Calculated properties

PW91 run on HfTa₂C₃ (hafnium tantalum carbide) in P3̄m1, W at the Ta position, 1 out of 8 finished: density of states within about 0.4 eV of the Fermi energy = 0.298 states/eV per atom
DFT (LDA) run on ordered Hf₀.₅Zr₀.₅TaSi₂ in Pmm2 finished: density of states within about 0.4 eV of the Fermi energy = 0.484 states/eV per atom
rev-vdW-DF2 run on L12 Cu₃Au in Pm3̄m finished: density of states within about 0.4 eV of the Fermi energy = 0.293 states/eV per atom
DFT-PBE run on ordered Mg₀.₅Zn₀.₅ in P6₃/mmc finished: density of states within about 0.4 eV of the Fermi energy = 0.334 states/eV per atom
DFT-PBEsol run on beta-lithium aluminide in Fd3̄m, neutral interstitial Li, 32-atom host supercell finished: density of states within about 0.4 eV of the Fermi energy = 0.219 states/eV per atom
DFT-PBEsol run on InB3P2Sb2 in Pm, Se substituting for Sb (3-fold site), 25% Se finished: density of states within about 0.4 eV of the Fermi energy = 0.245 states/eV per atom
LAK run on ordered NbMoGe₁.₅Si₂.₅ in Amm2 finished: density of states within about 0.4 eV of the Fermi energy = 0.277 states/eV per atom
rev-vdW-DF2 run on HfZrTiN₃ (hafnium zirconium titanium nitride) in P3m1, Bi at the Ti position, 1 out of 4 finished: density of states within about 0.4 eV of the Fermi energy = 0.373 states/eV per atom
DFT-r2SCAN run on HfTaNb₂C₄ (hafnium tantalum niobium carbide) in Cmmm finished: density of states within about 0.4 eV of the Fermi energy = 0.306 states/eV per atom
DFT-PBEsol run on Ta₃Nb₄VC₂N₆ in Cm finished: density of states within about 0.4 eV of the Fermi energy = 0.354 states/eV per atom, E_mix (ref. Ta₃Nb₄VN₈ and Ta₃Nb₄VC₈, both Cm) = -27.49 meV per atom
DFT-PBEsol run on AgCu₅Sn₂ intermetallic in Amm2, Co at the Cu position (site 1 of 3), 1 out of 20 finished: density of states within about 0.4 eV of the Fermi energy = 0.327 states/eV per atom
DFT-PBEsol run on Co₂NiSi₆ (cobalt nickel silicide) in P3̄m1 finished: density of states within about 0.4 eV of the Fermi energy = 0.231 states/eV per atom
DFT-PBEsol run on D022 Mn₃Ga, neutral vacant Ga site, 32-atom host supercell finished: density of states within about 0.4 eV of the Fermi energy = 0.918 states/eV per atom, spin polarisation of the electronic states near the Fermi level = -41.80 %, total magnetic moment per cell = 14.79 μ_B, maximum site-projected spin moment = 2.672 μ_B
DFT-PBEsol run on HfCoNiSi2 in C2/m, neutral Co-on-Hf antisite, 30-atom cell finished: density of states within about 0.4 eV of the Fermi energy = 0.653 states/eV per atom, spin polarisation of the electronic states near the Fermi level = -3.44 %, total magnetic moment per cell = 0.614 μ_B, maximum site-projected spin moment = 0.573 μ_B
DFT-PBE run on Nb₆AsP₅ in Imm2 finished: density of states within about 0.4 eV of the Fermi energy = 0.269 states/eV per atom
DFT-PBE run on PtCu₂ intermetallic in Immm, Ni at the Pt position, 11.1% Ni doping finished: density of states within about 0.4 eV of the Fermi energy = 0.526 states/eV per atom
RPBE run on La-123 in Pmmm (remark: doubtful) finished: density of states within about 0.4 eV of the Fermi energy = 0.358 states/eV per atom
optB88-vdW run on Au₂In₂SnSb (gold indium tin antimonide) in Amm2 finished: density of states within about 0.4 eV of the Fermi energy = 0.407 states/eV per atom
DFT-PBE run on Hf₂CuZnSi₄ (hafnium copper zinc silicide) in P4̄m2, Al at the Zn position, 1 out of 4 finished: density of states within about 0.4 eV of the Fermi energy = 0.186 states/eV per atom
DFT (LDA) run on CuSnO2 in P4mm, Ga substituting for Cu, 25% Ga finished: density of states within about 0.4 eV of the Fermi energy = 0.186 states/eV per atom
optB88-vdW run on ordered Zr₀.₅Ti₀.₅Si₂ in F222 finished: density of states within about 0.4 eV of the Fermi energy = 0.354 states/eV per atom
PBE+SOC run on TaSTe in P6̄m2 (remark: doubtful) finished: density of states within about 0.4 eV of the Fermi energy = 0.753 states/eV per atom
LAK run on LaPd₂Ge₂ (lanthanum palladium germanide) in I4/mmm finished: density of states within about 0.4 eV of the Fermi energy = 0.514 states/eV per atom
DFT-PBE run on Ti2CuAl in Cmmm, Zr substituting for Ti, 25% Zr finished: density of states within about 0.4 eV of the Fermi energy = 0.915 states/eV per atom